{"compound": "Y₂IrSi₂", "space_group": "No. 12", "system": "zinc atom occupying a silicon lattice site (Zn(Si)) (next to 1 Ir, 1 Si and 7 Y), 1 in 12", "method": "PET-OMat-S (machine-learned potential)", "substitutional energy [eV]": 1.3}
{"compound": "Zr2V3Al", "space_group": "R-3m", "system": "Mo substituting for Zr, 12.5% Mo", "method": "PBEsol+DMFT", "largest persistent d-electron local moment in the paramagnet [μ_B]": 0.528, "largest instantaneous d-shell moment m_inst [μ_B]": 2.001}
{"compound": "SrS₂O₆", "system": "chlorine atom occupying a sulfur lattice site (Cl(S)) in a sheet, 25% Cl", "method": "HSE06", "remark": "doubtful", "CBM depth below vacuum [eV]": 4.8}
{"compound": "CaFeIrP₂", "space_group": "No. 119", "method": "HSE06", "DOS near EF (about ±0.4 eV) [states/eV per atom]": 0.222}